Computed values

Crystal & Symmetry & Functional & Result \\
\hline
Pd6CuZn2 & P42/mnm & DFT-r2SCAN & Pd–Cu nearest-neighbor distance 2.53 Å; Pd–Zn nearest-neighbor distance 2.61 Å \\
RbTbS2 & R-3m & r²SCAN+rVV10 shifted to the HSE06 gap & index of refraction at 589 nm for light polarized perpendicular to the c-axis 2.28; index of refraction for c-polarized light (589 nm) 2.17 \\
Ca2GaVO6 & P21/c & DFT-r2SCAN & Ga 4s PDOS per atom integrated over occupied states 0.5; mean energy of the filled gallium 4s states measured from the valence band edge -6.10 eV; Ga 4p PDOS per atom integrated over occupied states 0.7; mean energy of the filled gallium 4p states measured from the valence band edge -3.86 eV; V 3d PDOS per atom integrated over occupied states 2.9; mean energy of the filled vanadium 3d states measured from the valence band edge -3.51 eV \\
orthorhombic Y$_{5}$Co$_{2}$Te$_{2}$ & Cmcm & r²SCAN+rVV10 & K$_{0}$ 66 GPa \\
triclinic C$_{4}$H$_{10}$N$_{3}$O$_{5}$P & P$\bar{1}$ & r²SCAN+rVV10 & ratio of bulk to shear moduli (K/G) 3.02; longitudinal sound velocity v$_{L}$ 4.08 km s⁻¹; transverse acoustic velocity 1.95 km s⁻¹; Debye sound velocity v$_{D}$ 2.20 km s⁻¹; Debye characteristic temperature 313 K; minimum lattice thermal conductivity 1.0 W/mK \\
monoclinic Na$_{3}$BP$_{2}$ & P2$_{1}$/c & DFT-HSE06 & calculated minimum direct band gap 2.77 eV; calculated E$_{g}$ (with SOC) 2.61 eV \\
SrCu2Se2 & Fddd & DFT-r2SCAN & formation energy -0.94 eV per atom \\
tetragonal YGa$_{5}$Al & P4/mmm & DFT-r2SCAN & Y 4d projected DOS at the Fermi level (states/eV per Y atom) 0.40; Ga 4s projected DOS at the Fermi level (states/eV per Ga atom) 0.10; Ga 4p projected DOS at the Fermi level (states/eV per Ga atom) 0.26; Al 3p projected DOS at the Fermi level (states/eV per Al atom) 0.11 \\
K6SI2Cl2 & C2/m & r²SCAN+rVV10 & calculated direct band gap with SOC 2.25 eV \\
tetragonal MoCrPt$_{6}$ & P4/mmm & DFT-r2SCAN & net magnetization 0.45 T; spin polarisation at the Fermi level 49 % \\
cubic CaCu$_{3}$Cr$_{2}$Sb$_{2}$O$_{12}$ & Pn$\bar{3}$ & r²SCAN+U shifted to the HSE06 gap & photon energy at which the direct absorption coefficient reaches 10 μm⁻¹ 4.01 eV; 589 nm absorption coefficient due to k-conserving transitions 0.00 per μm; η$_{max}$ of an ideal 0.5 μm thick solar cell (direct transitions only) 2.0 % \\
cubic Cs$_{4}$TlNp$_{3}$O$_{12}$ & Im$\bar{3}$m & DFT-r2SCAN & E above hull 36 meV atom⁻¹; E$_{coh}$ 5.15 eV per atom; volumetric mass density 7.53 g/cm³; formation energy E$_{f}$ calculated with spin–orbit coupling (SOC) -2.578 eV per atom \\
PtTe & P42/mmc & r²SCAN+rVV10 & single-crystal elastic constant C11 146 GPa; single-crystal elastic constant C12 34.0 GPa; single-crystal elastic constant C13 97.0 GPa; single-crystal elastic constant C33 223 GPa; single-crystal elastic constant C44 8.5 GPa; single-crystal elastic constant C66 2.4 GPa \\
rhombohedral ZrCr$_{3}$ & R$\bar{3}$m & DFT-r2SCAN & mean Bader effective charge Q$_{B}$ of Zr 1.20 e; mean Bader effective charge Q$_{B}$ of Cr -0.40 e \\
tetragonal CoCd$_{4}$Po$_{5}$ & I$\bar{4}$ & r²SCAN+rVV10 & formation energy -0.16 eV per atom \\
Tl5TaSe6 & C2/m & r²SCAN+rVV10 & Tl 6s PDOS per atom integrated over occupied states 1.7; mean energy of the filled thallium 6s states measured from the Fermi level -4.89 eV; Tl 6p PDOS per atom integrated over occupied states 1.1; Ta 5d PDOS per atom integrated over occupied states 3.6; Se 4p PDOS per atom integrated over occupied states 4.4; mean energy of the filled selenium 4p states measured from the Fermi level -2.58 eV \\